Calculated properties

crystal & case & functional & remark & ¹¹⁵In C_Q [MHz] & asymmetry parameter η of the electric field gradient tensor \\
\hline
a-InGaZnO (In:Ga:Zn = 10:1:1) & In atom (neighbours O at 2.09, 2.12, 2.15, 2.23 and 2.34 Å; H at 1.86 Å; nearest metal In at 3.19 Å; 1.86 Å from the defect) at interstitial H (charge -1; as H on metal; nearest metals In at 1.9 Å, In at 2.2 Å, In at 2.5 Å, In at 3.4 Å and In at 3.6 Å) & HSE06 on r²SCAN geometries & such values missed their lab check, which had only other elements; a learned potential made the glass; usually not the lowest form at this charge; includes a lasting rearrangement of the glass & -202 & 0.77 \\